Relaxed structures from a DFT study of the etch step (*Ge)(*Si)GeCl2 + HCl(g) → (*Ge)GeCl3 + *SiH (HCl breaking the Ge-Si back bond; once the site has reacted with 1 Cl2) on Si0.5Ge0.5(100)-(2×1), with one Cl on each dimer atom

They can include metastable forms, forms that only their symmetry keeps from distorting, and reference structures, such as a clean host or a free molecule. Many lattices were held, and may come from another functional. Learned potentials proposed many of the starting structures, and made any amorphous part.

A slab (11 Cl, 28 Ge, 17 H and 28 Si atoms), relaxed in r2SCAN+rVV10 with the first 32 atoms held:
84
Lattice="11.0667 0 0 0 11.0667 0 0 0 27.5" pbc="T T F"
H 3.596 0.844 6.008
H 9.13 0.837 6.005
H 4.705 1.918 6.013
H 10.255 1.961 6.027
H 0.814 3.578 6.035
H 6.37 3.603 6.013
H 1.926 4.693 6.019
H 7.489 4.716 6.039
H 9.122 6.337 6.039
H 3.593 6.367 6
H 4.722 7.495 6.027
H 10.248 7.492 6.04
H 0.82 9.111 6.042
H 6.348 9.117 6.04
H 1.931 10.231 6.012
H 7.464 10.232 6.009
Ge 2.767 0 6.954
Ge 8.3 0 6.954
Si 0 2.767 6.954
Ge 5.533 2.767 6.954
Ge 2.767 5.533 6.954
Si 8.3 5.533 6.954
Si 0 8.3 6.954
Si 5.533 8.3 6.954
Si 1.383 1.383 8.337
Ge 6.917 1.383 8.337
Si 4.15 4.15 8.337
Ge 9.683 4.15 8.337
Si 1.383 6.917 8.337
Si 6.917 6.917 8.337
Ge 4.15 9.683 8.337
Ge 9.683 9.683 8.337
Si 2.704 2.842 9.663
Si 0.051 5.516 9.732
Ge 5.525 5.536 9.718
Ge 2.741 8.275 9.743
Si 8.308 8.273 9.691
Si 5.527 11.056 9.684
Ge 0.009 0.028 9.766
Ge 8.336 2.742 9.777
Ge 4.114 1.433 10.94
Si 6.95 4.182 11.042
Ge 9.729 6.918 11.1
Ge 6.884 9.631 11.059
Si 1.417 9.703 11.096
Si 9.727 1.398 11.208
Si 1.347 4.122 11.181
Ge 4.132 6.907 11.22
Si 2.817 0.023 12.321
Ge 5.525 2.81 12.33
Si 8.29 5.508 12.393
Ge 8.252 11.062 12.484
Si 0.058 2.689 12.629
Si 5.579 8.272 12.553
Ge 0.067 8.388 12.567
Ge 2.7 5.514 12.686
Si 4.212 9.806 13.688
Ge 6.812 1.416 13.843
Si 6.89 6.75 13.831
Si 1.462 1.144 13.882
Ge 4.166 4.028 13.941
Ge 9.648 4.173 13.882
Si 9.553 9.648 13.858
Ge 1.317 6.96 14.21
H 3.043 9.058 14.228
Si 5.078 0.404 15.109
Ge 7.721 3.285 15.133
Si 5.982 4.983 15.133
Ge 8.668 7.742 15.073
Ge 3.278 2.088 15.158
Si 10.416 6.005 15.227
Si 10.977 10.895 15.185
Cl 4.867 7.877 15.922
Ge 2.691 8.019 16.188
Cl 10.304 1.373 16.329
Cl 0.004 9.353 16.616
Cl 5.976 -0.001 16.901
Cl 2.868 10.092 16.944
Cl 5.505 5.113 17.119
Cl 8.012 8.11 17.109
Cl 2.713 2.626 17.181
Cl 10.546 5.399 17.168
Cl 7.923 2.968 17.276
Cl 2.381 6.88 17.98

A slab (11 Cl, 28 Ge, 17 H and 28 Si atoms), relaxed in r2SCAN+rVV10 with the first 32 atoms held:
84
Lattice="11.0667 0 0 0 11.0667 0 0 0 27.5" pbc="T T F"
H 3.596 0.844 6.008
H 9.13 0.837 6.005
H 4.705 1.918 6.013
H 10.255 1.961 6.027
H 0.814 3.578 6.035
H 6.37 3.603 6.013
H 1.926 4.693 6.019
H 7.489 4.716 6.039
H 9.122 6.337 6.039
H 3.593 6.367 6
H 4.722 7.495 6.027
H 10.248 7.492 6.04
H 0.82 9.111 6.042
H 6.348 9.117 6.04
H 1.931 10.231 6.012
H 7.464 10.232 6.009
Ge 2.767 0 6.954
Ge 8.3 0 6.954
Si 0 2.767 6.954
Ge 5.533 2.767 6.954
Ge 2.767 5.533 6.954
Si 8.3 5.533 6.954
Si 0 8.3 6.954
Si 5.533 8.3 6.954
Si 1.383 1.383 8.337
Ge 6.917 1.383 8.337
Si 4.15 4.15 8.337
Ge 9.683 4.15 8.337
Si 1.383 6.917 8.337
Si 6.917 6.917 8.337
Ge 4.15 9.683 8.337
Ge 9.683 9.683 8.337
Si 2.73 2.791 9.66
Si 0.031 5.538 9.689
Ge 5.534 5.538 9.723
Ge 2.758 8.282 9.734
Si 8.28 8.29 9.707
Si 5.542 11.042 9.708
Ge 11.061 0.041 9.766
Ge 8.321 2.752 9.78
Ge 4.111 1.362 11.002
Si 1.342 4.127 11.05
Si 6.942 4.18 11.073
Ge 9.698 6.912 11.07
Si 1.405 9.694 11.063
Si 9.691 1.399 11.214
Ge 4.171 6.945 11.217
Ge 6.893 9.658 11.154
Ge 5.566 2.74 12.359
Si 8.245 5.572 12.418
Si 2.724 11.048 12.399
Si 11.062 2.824 12.499
Ge 2.721 5.449 12.507
Ge 0.11 8.312 12.481
Ge 8.323 11.041 12.62
Si 5.527 8.338 12.672
Si 1.403 1.399 13.726
Ge 4.208 4.09 13.844
Ge 9.63 4.241 13.867
Si 6.933 6.863 13.932
Si 9.779 9.61 13.902
Si 4.088 9.842 13.903
Ge 6.842 1.413 13.975
Ge 1.42 6.848 14.017
Si 0.056 0.055 15.069
Ge 3.207 2.249 15.074
Si 5.967 5.049 15.114
Ge 8.844 7.767 15.134
Si 4.969 0.54 15.18
Ge 7.721 3.368 15.161
Si 10.566 5.994 15.198
Ge 3.069 8.184 15.379
Cl 5.212 8.05 16.09
Cl 9.896 1.179 16.239
Cl 1.336 10.295 16.456
Cl 5.384 0.195 17.145
Cl 2.489 2.746 17.055
Cl 5.3 5.094 17.051
Cl 10.835 5.36 17.115
Cl 8.422 8.357 17.179
Cl 7.963 3.197 17.319
Cl 2.386 7.574 17.387
H 2.964 9.273 19.035
Cl 2.97 10.33 19.769

A slab (11 Cl, 28 Ge, 17 H and 28 Si atoms), relaxed in r2SCAN+rVV10 with the first 32 atoms held:
84
Lattice="11.0667 0 0 0 11.0667 0 0 0 27.5" pbc="T T F"
H 3.596 0.844 6.008
H 9.13 0.837 6.005
H 4.705 1.918 6.013
H 10.255 1.961 6.027
H 0.814 3.578 6.035
H 6.37 3.603 6.013
H 1.926 4.693 6.019
H 7.489 4.716 6.039
H 9.122 6.337 6.039
H 3.593 6.367 6
H 4.722 7.495 6.027
H 10.248 7.492 6.04
H 0.82 9.111 6.042
H 6.348 9.117 6.04
H 1.931 10.231 6.012
H 7.464 10.232 6.009
Ge 2.767 0 6.954
Ge 8.3 0 6.954
Si 0 2.767 6.954
Ge 5.533 2.767 6.954
Ge 2.767 5.533 6.954
Si 8.3 5.533 6.954
Si 0 8.3 6.954
Si 5.533 8.3 6.954
Si 1.383 1.383 8.337
Ge 6.917 1.383 8.337
Si 4.15 4.15 8.337
Ge 9.683 4.15 8.337
Si 1.383 6.917 8.337
Si 6.917 6.917 8.337
Ge 4.15 9.683 8.337
Ge 9.683 9.683 8.337
Si 2.73 2.79 9.661
Si 0.032 5.537 9.689
Ge 5.534 5.538 9.724
Ge 2.758 8.283 9.734
Si 8.281 8.289 9.707
Si 5.542 11.042 9.707
Ge 11.06 0.043 9.766
Ge 8.32 2.753 9.78
Ge 4.11 1.358 11.004
Si 1.342 4.126 11.051
Si 6.943 4.18 11.075
Ge 9.7 6.911 11.07
Si 1.403 9.695 11.062
Si 9.689 1.4 11.215
Ge 4.17 6.945 11.217
Ge 6.89 9.656 11.151
Ge 5.567 2.735 12.359
Si 8.248 5.573 12.419
Si 2.723 11.044 12.402
Si 11.06 2.825 12.501
Ge 2.716 5.453 12.508
Ge 0.111 8.312 12.48
Ge 8.318 11.041 12.616
Si 5.527 8.338 12.671
Si 1.397 1.393 13.724
Ge 4.21 4.096 13.837
Ge 9.635 4.246 13.871
Si 6.934 6.866 13.932
Si 9.772 9.609 13.893
Si 4.086 9.835 13.908
Ge 6.845 1.415 13.979
Ge 1.43 6.859 14.023
Si 0.042 0.053 15.063
Ge 3.21 2.247 15.056
Si 5.968 5.052 15.111
Ge 8.848 7.767 15.133
Si 4.968 0.538 15.176
Ge 7.723 3.374 15.162
Si 10.576 6.002 15.199
Ge 3.087 8.181 15.4
Cl 5.256 8.06 16.067
Cl 9.885 1.19 16.226
Cl 1.294 10.268 16.456
Cl 2.481 2.765 17.048
Cl 5.292 5.103 17.044
Cl 10.854 5.385 17.12
Cl 5.355 0.202 17.151
Cl 8.442 8.364 17.179
Cl 7.961 3.208 17.321
Cl 2.447 7.623 17.405
H 2.732 1 18.785
Cl 2.66 0.107 19.706
